With DFT-r2SCAN, we obtain for an O atom (bonded to 3 In and 1 Ga; 3.04 Å from the defect) (the lower in coupling of 2 such) at an O vacancy holding one H (charge +1; as H on metal; the missing O was bonded to 2 Ga and 1 Zn; nearest metals Ga at 1.8 Å, Ga at 2.1 Å, Zn at 2.7 Å, In at 3.6 Å and In at 3.9 Å) in low-density a-InGaZnO₄ model with ρ = 5.24 g·cm⁻³ (remark: such values missed their lab check; a learned potential made the glass) a quadrupole coupling C_Q of ¹⁷O of -2.26 MHz and a field-gradient asymmetry η of 0.19.